Within PBEsol, PtTa<sub>3</sub> (#65) (at 8 GPa) is found to have a mean density of states in a window of roughly ±0.2 eV centred on E<sub>F</sub> of 0.916 states/eV per atom and an average electron speed at the Fermi level of 4.134 10⁵ m/s.
IrCuZnGa (I-4m2) was studied in LDA, where its mean density of states in a window of roughly ±0.2 eV centred on E<sub>F</sub> equals 0.308 states/eV per atom and its average electron speed at the Fermi level equals 7.364 10⁵ m/s.